| Crystal | Symmetry | Method | Result |
|---|---|---|---|
| InOF | R-3m | r²SCAN+rVV10 | formation enthalpy -2.29 eV per atom |
| TiC/1.8 nm HfO₂/0.7 nm SiO₂ gate stack (oxygen plane: 3 N, contact plane: 4 Al, 2nd plane: 2 B) | - | PBEsol interface line-up with HSE06 oxide band edges | EWF 4.41 eV |